We ran DFT-r2SCAN on a Ga atom (bonded to 4 O; 3.29 Å from the defect) at an O vacancy holding one H (charge -1; as H on metal; the missing O was bonded to 1 In and 2 Ga; nearest metals Ga at 1.4 Å, Ga at 1.6 Å, In at 2.4 Å, Ga at 2.8 Å and Ga at 3.4 Å) in amorphous In-Ga oxide (In:Ga = 1:5) (remark: such values missed their lab check; a learned potential made the glass; metals trap two of the electrons, and in HSE06 such forms are almost never as stable as charge +1) and found that its quadrupole coupling C_Q of ⁷¹Ga is -24.3 MHz and its field-gradient asymmetry η is 0.60. When a Ga atom (bonded to 4 O; to 5 O without the defect; 2.58 Å from the defect) at an O vacancy holding one H (charge +1; as H on metal; the missing O was bonded to 1 In and 2 Ga; nearest metals Ga at 2.1 Å, In at 2.5 Å, Ga at 2.6 Å, Ga at 3.2 Å and Ga at 3.4 Å) in amorphous In-Ga-Zn oxide (In:Ga:Zn = 1:4:1) is calculated with HSE06 on r2SCAN geometries (remark: such values missed their lab check; a learned potential made the glass), the quadrupole coupling C_Q of ⁷¹Ga is 15.3 MHz. We ran HSE06 on r2SCAN geometries on a Ga atom (bonded to 4 O at 1.79 to 1.91 Å) in amorphous In-Ga-O with In:Ga = 1:2 (defect-free, quenched sample 8) (remark: such values missed their lab check; a learned potential made the glass; the sign means little, as η is near 1) and found that its quadrupole coupling C_Q of ⁷¹Ga is 12.1 MHz. We ran LAK on r2SCAN geometries on a Ga atom (bonded to 4 O; 3.32 Å from the defect) at an O vacancy with one H 2.3 Å away (charge -1; as H on metal; the missing O was bonded to 3 Ga; the metals nearest to the vacant site are Ga at 1.0 Å, Ga at 1.7 Å, Ga at 3.0 Å, Ga at 3.5 Å and Ga at 3.6 Å) in Ga₂O₃ with an amorphous structure (remark: such values missed their lab check; a learned potential made the glass; metals trap two of the electrons; includes a lasting rearrangement of the glass) and found that its quadrupole coupling C_Q of ⁷¹Ga is 11.4 MHz. We ran LAK on r2SCAN geometries on a Ga atom (bonded to 4 O; 3.96 Å from the defect) at interstitial H (charge -1; as H on metal; nearest metals Zn at 1.6 Å, Ga at 1.7 Å, Ga at 3.2 Å, Ga at 3.5 Å and Zn at 3.6 Å) in a-In–Ga–Zn–O with cation ratio In:Ga:Zn = 2:3:1 (remark: such values missed their lab check; a learned potential made the glass; usually not the lowest form at this charge) and found that its quadrupole coupling C_Q of ⁷¹Ga is -16.0 MHz. When a Ga atom (bonded to 5 O; 3.72 Å from the defect) at interstitial H (charge -1; as H on metal; nearest metals Ga at 1.7 Å, Ga at 1.9 Å, Ga at 2.7 Å, Ga at 3.3 Å and Ga at 3.4 Å) in amorphous Ga-Zn oxide (Ga:Zn = 5:1) is calculated with HSE06 on r2SCAN geometries (remark: such values missed their lab check; a learned potential made the glass; usually not the lowest form at this charge), the quadrupole coupling C_Q of ⁷¹Ga is -10.8 MHz. We ran HSE06 on r2SCAN geometries on a Ga atom (neighbours O at 1.89, 1.95, 1.95 and 2.03 Å; H at 1.62 Å; nearest metal Ga at 2.76 Å; 1.62 Å from the defect) at an O vacancy holding two H (charge 0; as two H on metals; the missing O was bonded to 2 Ga and 2 Zn; nearest metals Ga at 2.2 Å, Ga at 2.4 Å, Zn at 2.5 Å, Zn at 2.6 Å and Ga at 3.6 Å) in amorphous Ga-Zn-O with Ga:Zn = 2:1 (remark: such values missed their lab check; a learned potential made the glass; the sign means little, as η is near 1) and found that its quadrupole coupling C_Q of ⁷¹Ga is -21.8 MHz and its field-gradient asymmetry η is 0.95.